First-principles data

HSE06 hybrid DFT gives the (11-20) facet of CsYbS$_{2}$ in R-3m, rhombohedral (5.9 Å film) (remark: 4f levels left out) a theoretical band-gap energy of 2.71 eV.
HSE06 hybrid DFT gives the (100) facet of MgVGe in P4/nmm, tetragonal (9.5 Å film) a theoretical band-gap energy of 0.00 eV.
HSEsol+SOC predicts that the (010) facet of alpha-RhBi$_{2}$ (13.6 Å film) has a theoretical band-gap energy of 0.00 eV. Experimentally, bulk RhBi2 (phase not stated) has a band gap of 0 eV (a metal, no gap).
r2SCAN meta-GGA gives the (11-20) facet of La$_{2}$CoRhO$_{6}$ in R-3, rhombohedral (5.6 Å film) a theoretical band-gap energy of 0.31 eV.